First-principles data

wurtzite AlN, Cd_Al, charge 0, spin 1/2, about C3v symmetry, nucleus: N with 4 Al at 1.89 Å, 2.87 Å from the atom with the most spin, mean of 3 alike by hybrid DFT (HSE06) -> nitrogen-14 hyperfine interaction tensor eigenvalue closest to zero 0.28 MHz, intermediate-magnitude principal value of the ¹⁴N hyperfine tensor 0.32 MHz, largest-magnitude principal component of the nitrogen-14 hyperfine interaction 7.85 MHz, core-polarization contribution to the ¹⁴N isotropic hyperfine coupling constant -2.40 MHz